DFT results

Compound & Functional & Remark & Result \\
\hline
chlorine diffusion in bulk body-centered cubic tungsten & DFT-PBEsol & the same calculation in r2SCAN missed its lab check & energy of the substitutional Cl above the most stable state of Cl there 0.00 eV; energy of the pair of substitutional Cl and a vacancy on W sites above the most stable state of Cl there 1.97 eV; energy of the Cl interstitial or interstitialcy above the most stable state of Cl there 3.94 eV \\
migration of Cl atoms through the bulk molybdenum lattice & RPBE & the same calculation in r2SCAN missed its lab check & energy of the substitutional Cl above the most stable state of Cl there 0.00 eV; energy of the Cl interstitial or interstitialcy above the most stable state of Cl there 2.91 eV \\